DFT results

At the HSE06 hybrid DFT level, the (110) surface of SrCaO2 (P4/mmm) (12.4 Å film) shows a ⟨d_NN⟩ of 2.428 Å, a z_max − z_min of the slab's atomic positions of 10.12 Å and a closest atom–atom distance of 2.316 Å. At the r2SCAN meta-GGA level, a platinum-for-molybdenum substitution in MoB (molybdenum monoboride) (C2/c, No. 15) (1 in 14) shows an electronic density of states near the Fermi level (within about 0.4 eV) of 0.416 states/eV per atom. At the DFT (PBEsol) level, LiFeSn2O6 (C2/c) (remark: not the ground state) shows a maximum local spin moment of 3.877 μB. At the HSE06 hybrid DFT level, a (11-20)-oriented surface of Ca-Mg-Y compound Ca3Mg4Y2 (P-3m1, No. 164) (11.0 Å film) (remark: doubtful: it includes the strain energy of another functional's geometry) shows a surface energy σ of 0.7 J m-2. According to DFT (PBEsol), a neutral zinc vacancy (site 4 of 4) in Zn4S3Te (R3m, No. 160) (32-atom cell) (remark: doubtful) has a calculated largest energy gap near the Fermi level of 1.054 eV. According to HSE06 hybrid DFT, a (010)-oriented surface of Rh-Cu compound RhCu5 (C2/m, No. 12) (5.4 Å film) has a vacuum work function of 4.5 eV. At the r2SCAN meta-GGA level, a neutral tellurium vacancy (site 3 of 4) in Cd2HgSeTe2 (P3m1, No. 156) (36-atom cell) shows an average outward displacement of the defect's nearest neighbors of -0.133 Å and a maximum displacement of a host atom from its unrelaxed position of 2.119 Å. According to HSE06 hybrid DFT, niobium manganese silicide (Nb2Mn3Si) (P63/mmc, No. 194) (remark: doubtful) has an E_form of 0.0 eV atom⁻¹.